BaSrIrO4 in I4mm was studied in revPBE, where its DOS within ~0.2 eV of EF equals 0.530 states/eV per atom.
Rb5AgTe3 in P-62m was studied in PBEsol (remark: doubtful), where its hole effective mass mh* harmonically averaged over directions equals 2.608 m_e.
TiYAl₂O₆ in #123 (in the unit cell of LuYAl₂O₆) was studied in PBEsol, where its magnetic moment per atom equals 0.10 Bohr magnetons per atom.
Within PBEsol, GeSiN₂O in #4 (under uniaxial strain of -1% in the [010] direction) is found to have an a of 5.398 Å, a b-axis lattice constant of 4.951 Å, a unit-cell edge length c of 5.412 Å, a crystallographic density Dx of 3.721 g/cm3, a mean nearest-neighbour distance of 1.706 Å and a min. O–1NN distance of 1.644 Å.
Within PBE, Sc₂InGa₃N₆ in #157 is found to have an average electron effective mass of 0.23 m_e.
Within vdW-DF-C09, Hf₂ZrSSe₅ in #156 ((0001)-plane biaxial strain: -0.8%) is found to have a computed lowest direct bandgap of 0.918 eV.
Experimentally, Si0.5Ge0.5 (alloy, amorphous) has an optical gap of 1.45 eV (film, hydrogenated a-Si,Ge:H, about 50 at.% Ge, glow discharge, Tauc plot). Within PBE0@PBE, zinc-blende Si₀.₅Ge₀.₅ in #216 is found to have a computed band gap Eg of 1.70 eV.
ZrSi5N8 in I-4 (on the lattice of GeSi5N8) was studied in GFN1-xTB (tight binding) (remark: without LO-TO splitting), where its highest optical phonon frequency at Γ equals 887 1/cm.
Cd5S2Se2Te in Imm2 was studied in PBE (remark: doubtful: it includes the strain energy of another functional's geometry), where its formation enthalpy equals -0.58 eV atom⁻¹.
Experimentally, unstrained Si (cubic, Fd-3m) has a density of 2300 kg/m³. Within PBEsol, Si in Pm-3m (-2% biaxial strain in the (111) plane) is found to have an a of 2.517 Å, a crystallographic density Dx of 2.933 g/cm3, a mean nearest-neighbour distance of 2.517 Å, a min. Si–1NN distance of 2.517 Å, a largest Si–ligand distance in the first coordination shell of 2.517 Å and an εzz (z normal to the (111) plane) of 4.068 %.
ordered Sn₀.₅Si₀.₅O₂ in #22 was studied in SevenNet-0+D3(BJ) (machine-learned potential), where its formation enthalpy equals -2.08 eV atom⁻¹.
Within PBEsol, FeNi2O3 in P-3m1 (remark: not the ground state) is found to have an a of 2.939 Å, a unit-cell edge length c of 7.269 Å, a crystallographic density Dx of 6.757 g/cm3, a mean nearest-neighbour distance of 2.077 Å, a min. O–1NN distance of 2.061 Å and a largest O–ligand distance in the first coordination shell of 2.102 Å.
zinc-blende aluminum phosphide in #216 (+2.4% biaxial (110) strain at constant perpendicular cell length) was studied in PBE, where its strain energy per atom equals 14.22 meV/atom and its half-trace of the in-plane stress tensor (compression negative) equals 4.381 GPa.
InGaAl₂N₄ in #156 (under uniaxial strain of +1% in the [1-100] direction) was studied in PBEsol, where its V/N equals 11.9 Å³/atom.
CaPbHf2O6 in P4/mmm was studied in MACE-MPA-0 (machine-learned potential), where its elastic constant C44 equals 62.56 GPa, its νH equals 0.289, its longitudinal acoustic velocity (polycrystalline average) equals 5.830 km/s, its polycrystalline transverse sound velocity equals 3.177 km/s and its Debye temperature from elastic constants equals 437.1 K.
Within PBE, Mn₃InC in #221 (in the unit cell of Ti₃InC) is found to have a DOS within ~0.2 eV of EF of 0.642 states/eV per atom, a spin polarisation in the vicinity of the Fermi level of -44.60 % and a largest single-site spin moment (m_max) of 3.005 μB.